[r²SCAN] Co4Ni4Rh [I4/mmm, no. 139]: R(450 nm) = 66 %, R(550 nm) = 64 %, R(633 nm) = 64 %, R(650 nm) = 65 %